B2 CoAl (Pm-3m), +2.4% shear strain between [110] and [001]; GGA-PBEsol (remark: without LO-TO splitting); highest optical phonon frequency at Γ: 358 cm^-1
pyrite-type magnesium peroxide, under uniaxial strain of +3% in the [001] direction; r²SCAN (remark: without LO-TO splitting); highest optical phonon frequency at Γ: 900 cm^-1
As₂AuBa₂Hg (P-6m2, No. 187); r²SCAN (remark: without LO-TO splitting); highest optical phonon frequency at Γ: 138 cm^-1
KIrSe2 (P-3m1); r²SCAN (remark: without LO-TO splitting); highest optical phonon frequency at Γ: 216 cm^-1
O₆PbRuTe (P312, No. 149), +2% (0001) biaxial strain; r²SCAN (remark: without LO-TO splitting); highest optical phonon frequency at Γ: 645 cm^-1
AlCu₃ (P6₃/mmc, No. 194); PET-OMAD-S (machine-learned potential) (remark: without LO-TO splitting); highest optical phonon frequency at Γ: 295 cm^-1
C₄NbSiZr₂ (P3m1, No. 156); GGA-PBEsol (remark: without LO-TO splitting); highest optical phonon frequency at Γ: 732 cm^-1
CdPd₃ (Pm-3m, No. 221); r²SCAN (remark: without LO-TO splitting); highest optical phonon frequency at Γ: 199 cm^-1
AgF₆Te (Fm-3m, No. 225), +0.8% (111) biaxial strain; GGA-PBEsol (remark: without LO-TO splitting); highest optical phonon frequency at Γ: 456 cm^-1
Cu₄S₆SiSn (Cm, No. 8); PET-OMat-S (machine-learned potential) (remark: without LO-TO splitting); highest optical phonon frequency at Γ: 500 cm^-1
ScV2N2 (Immm); GGA-PBEsol (remark: without LO-TO splitting); highest optical phonon frequency at Γ: 675 cm^-1
Ba₂LiNi (R3m, No. 160); HSE (remark: without LO-TO splitting); highest optical phonon frequency at Γ: 304 cm^-1
ReB2 (R-3m), +1.6% biaxial strain in the (10-10) plane; PET-OMAD-S (machine-learned potential) (remark: without LO-TO splitting); highest optical phonon frequency at Γ: 927 cm^-1
AlHg₂LiSe₄ (I-4, No. 82); r²SCAN+D3(BJ) (remark: without LO-TO splitting); highest optical phonon frequency at Γ: 378 cm^-1
LuScSe2O6F2 (Pm); r²SCAN (remark: without LO-TO splitting); highest optical phonon frequency at Γ: 878 cm^-1
cesium niobate (P4mm, No. 99); AM05 (remark: without LO-TO splitting); highest optical phonon frequency at Γ: 852 cm^-1